DFT results

PET-OMat-S+D3(BJ) (machine-learned potential) gives tetragonal Hf<sub>2</sub>Ni<sub>2</sub>GaBi in P-4m2, No. 115 an elastic constant C<sub>44</sub> of 65.87 GPa, a Poisson's ratio (Hill) of 0.252, a polycrystalline longitudinal elastic wave velocity v<sub>l</sub> of 4.394 km s⁻¹, a S-wave velocity of the polycrystalline material of 2.529 km s⁻¹ and an elastic Debye temperature θ<sub>D</sub> of 319.1 K. MACE-MPA-0 (machine-learned potential) predicts that tetragonal V<sub>3</sub>WFe<sub>2</sub> in P4/mmm, No. 123 has an elastic constant C<sub>44</sub> of 84.43 GPa, a Poisson's ratio (Hill) of 0.349, a polycrystalline longitudinal elastic wave velocity v<sub>l</sub> of 6.029 km s⁻¹, a S-wave velocity of the polycrystalline material of 2.904 km s⁻¹ and an elastic Debye temperature θ<sub>D</sub> of 412.1 K. PET-OMAD-S (machine-learned potential) gives rhombohedral Ta<sub>2</sub>MoSi<sub>5</sub>C<sub>8</sub> in R3m, No. 160 an elastic constant C<sub>44</sub> of 55.10 GPa, a Poisson's ratio (Hill) of 0.303, a polycrystalline longitudinal elastic wave velocity v<sub>l</sub> of 7.286 km s⁻¹, a S-wave velocity of the polycrystalline material of 3.871 km s⁻¹ and an elastic Debye temperature θ<sub>D</sub> of 569.6 K. PET-OMat-S (machine-learned potential) gives rhombohedral Ba<sub>2</sub>Pd<sub>6</sub>GaAs in R-3m, No. 166 an elastic constant C<sub>44</sub> of 16.09 GPa, a Poisson's ratio (Hill) of 0.379, a polycrystalline longitudinal elastic wave velocity v<sub>l</sub> of 3.663 km s⁻¹, a S-wave velocity of the polycrystalline material of 1.615 km s⁻¹ and an elastic Debye temperature θ<sub>D</sub> of 192.1 K. PET-OMAD-S (machine-learned potential) predicts that trigonal Ti<sub>5</sub>NbAl<sub>2</sub>C<sub>4</sub> in P3m1, No. 156 has an elastic constant C<sub>44</sub> of 119.8 GPa, a Poisson's ratio (Hill) of 0.203, a polycrystalline longitudinal elastic wave velocity v<sub>l</sub> of 8.023 km s⁻¹, a S-wave velocity of the polycrystalline material of 4.896 km s⁻¹ and an elastic Debye temperature θ<sub>D</sub> of 692.9 K. PET-OMAD-S+D3(BJ) (machine-learned potential) predicts that tetragonal RbKTiCl<sub>6</sub> in I-4, No. 82 has an elastic constant C<sub>44</sub> of 14.95 GPa, a Poisson's ratio (Hill) of 0.279, a polycrystalline longitudinal elastic wave velocity v<sub>l</sub> of 3.511 km s⁻¹, a S-wave velocity of the polycrystalline material of 1.945 km s⁻¹ and an elastic Debye temperature θ<sub>D</sub> of 222.8 K. SevenNet-l3i5 (machine-learned potential) gives Mg3WPt12 in P4/mmm an elastic constant C<sub>44</sub> of 88.33 GPa, a Poisson's ratio (Hill) of 0.350, a polycrystalline longitudinal elastic wave velocity v<sub>l</sub> of 4.216 km s⁻¹, a S-wave velocity of the polycrystalline material of 2.026 km s⁻¹ and an elastic Debye temperature θ<sub>D</sub> of 271.4 K. MACE-MPA-0 (machine-learned potential) gives rhombohedral Sn<sub>2</sub>Ge<sub>5</sub>Se<sub>7</sub> in R-3m, No. 166 an elastic constant C<sub>44</sub> of 46.27 GPa, a Poisson's ratio (Hill) of 0.292, a polycrystalline longitudinal elastic wave velocity v<sub>l</sub> of 4.080 km s⁻¹, a S-wave velocity of the polycrystalline material of 2.212 km s⁻¹ and an elastic Debye temperature θ<sub>D</sub> of 254.8 K.